perovskite PbTiO3, (001) film at +3% biaxial strain, space group Pmc21; r2SCAN+rVV10 (remark: not checked against measurements; functionals give different space groups); average Pb–ligand bond length: 2.656 angstrom; length of the shortest bond to any lead atom: 2.403 angstrom; effective CN of Pb atoms: 8.1; maximum Pb displacement from the ideal position: 0.48 angstrom; average Ti–ligand bond length: 1.899 angstrom; length of the shortest bond to any titanium atom: 1.813 angstrom